First-principles data

Task: estimate the r2SCAN with semicore states result for the 24 Zn atoms in amorphous InGaZnO4 cooled from the melt at 270 K/ps (defect-free quenched configuration #1) (remark: such values missed their lab check; a learned potential made the glass).
Answer: mean size of the quadrupole coupling C_Q of ⁶⁷Zn (over all) 24.6 MHz and mean size of the quadrupole coupling C_Q of ⁶⁷Zn (over the 21 bonded to 4 O) 23.4 MHz